Calculated properties

At the HISS level, interstitial O in amorphous InGaZnO4 (at a site where it rests at charge 0 as a peroxide ion, with O bonded to Zn at 2.05 Å, Ga at 2.07 Å, and O bonded to Ga at 1.95 Å, Zn at 2.10 Å, In at 2.28 Å) (remark: a learned potential made the glass; not checked against measurements, and a related check on crystals missed; a single hole may be bound too weakly; one site in one model) shows an effective electron correlation energy (U) of 0.03 eV.